First-principles data

Calculations on N2NaTa in P2/c with HSE yield a calculated least direct gap of 2.57 eV and a calculated band gap with spin-orbit coupling of 2.32 eV.
With HSE, we obtain for cubic ITl a calculated band gap of 2.2 eV. Measurements on ITl (Cmcm) find a band gap of 2.8 eV.
With r2SCAN+rVV10, we obtain for Ta3MoS8 in R3m (remark: the magnetic order is undecided) a net magnetic moment of 0.0 μB per atom.
Calculations on the (11-23) NTi3 surface in R-3c with r²SCAN yield an adsorption energy of OH by r2SCAN of -3.34 eV, an adsorption energy of Cl by r2SCAN of -3.43 eV and an adsorption energy of Cl less that of OH by r2SCAN of -0.09 eV.